With the learned potential PET-OMATPES, at its own relaxed structure and not DFT's, we obtain for Gd₈C₈Br₃ (No. 12) an equilibrium volume predicted by a machine-learned interatomic potential of 20.42 Å³/atom, a formation energy from a machine learning potential at its own optimized geometries of -0.775 eV per atom and a machine-learned force field energy above the hull of competing phases at MLFF-optimised geometries of 57 meV atom⁻¹.